- ZrF3 adsorbed on Al-terminated D023-ZrAl3(110): rev-vdW-DF2 shortest interfacial Zr–Al bond, adsorbate Zr to surface Al 2.87 Å, shortest interfacial F–Al bond, adsorbate F to surface Al 1.84 Å, r_max(Zr–F), adsorbate-internal bonds 2.15 Å